First-principles data

| crystal | space group | theory | heat of formation [eV atom⁻¹] |
|---|---|---|---|
| Sc4TeS2 | #63 | DFT (r2SCAN) | -1.60 |
| MoCo2Cu | #139 | DFT (PBEsol) | 0.04 |